Computed values

crystal  space group  method  result
YRh2B2  I4/mmm  r2SCAN  interband contribution to ε_2 at 0.5 eV 14; interband contribution to ε_2 at 0.75 eV 17; interband contribution to ε_2 at 1 eV 19; interband contribution to ε_2 at 1.25 eV 19; interband contribution to ε_2 at 1.5 eV 13; interband contribution to ε_2 at 2 eV 15
Ba3In2Ge4  C2/m, monoclinic  r2SCAN  interband contribution to ε_2 at 3 eV 14; interband contribution to ε_2 at 5 eV 7.6
V3CoRu2  P4/mmm, tetragonal  r2SCAN  interband contribution to ε_2 at 3 eV 32; interband contribution to ε_2 at 5 eV 12
Ca3MgGa3  Cmcm  r2SCAN  interband contribution to ε_2 at 0.5 eV 67; interband contribution to ε_2 at 0.75 eV 48; interband contribution to ε_2 at 1 eV 33; interband contribution to ε_2 at 1.25 eV 27; interband contribution to ε_2 at 1.5 eV 21; interband contribution to ε_2 at 2 eV 14
LaYPt2Si2  P-3m1  r2SCAN  interband contribution to ε_2 at 0.5 eV 56; interband contribution to ε_2 at 0.75 eV 44; interband contribution to ε_2 at 1 eV 27; interband contribution to ε_2 at 1.25 eV 22; interband contribution to ε_2 at 1.5 eV 21; interband contribution to ε_2 at 2 eV 9.4
Cr2Co3Zn  P4/mmm, tetragonal  r2SCAN  interband contribution to ε_2 at 3 eV 26; interband contribution to ε_2 at 5 eV 6.4
ordered PtGa0.5Al1.5  Pmc21, orthorhombic  r2SCAN  interband contribution to ε_2 at 0.5 eV 65; interband contribution to ε_2 at 0.75 eV 42; interband contribution to ε_2 at 1 eV 25; interband contribution to ε_2 at 1.25 eV 19; interband contribution to ε_2 at 1.5 eV 18; interband contribution to ε_2 at 2 eV 16
Pa2Pt4BeSi3  P-4m2, tetragonal  r2SCAN  interband contribution to ε_2 at 3 eV 9.3; interband contribution to ε_2 at 5 eV 11
La8IrGa2  C2/m, monoclinic  r2SCAN  interband contribution to ε_2 at 0.5 eV 93; interband contribution to ε_2 at 0.75 eV 54; interband contribution to ε_2 at 1 eV 43; interband contribution to ε_2 at 1.25 eV 39; interband contribution to ε_2 at 1.5 eV 34; interband contribution to ε_2 at 2 eV 25
Ni3CuZn2  P4/mmm, tetragonal  r2SCAN  interband contribution to ε_2 at 3 eV 7.6; interband contribution to ε_2 at 5 eV 9.0
ordered YTe0.2Se0.8  C2/m, monoclinic  r2SCAN+rVV10  interband contribution to ε_2 at 0.5 eV 68; interband contribution to ε_2 at 0.75 eV 25; interband contribution to ε_2 at 1 eV 11; interband contribution to ε_2 at 1.25 eV 6.2; interband contribution to ε_2 at 1.5 eV 4.3; interband contribution to ε_2 at 2 eV 2.9
SrPd6Pt6  Immm, orthorhombic  r2SCAN  interband contribution to ε_2 at 0.5 eV 139; interband contribution to ε_2 at 0.75 eV 79; interband contribution to ε_2 at 1 eV 53; interband contribution to ε_2 at 1.25 eV 39; interband contribution to ε_2 at 1.5 eV 28; interband contribution to ε_2 at 2 eV 18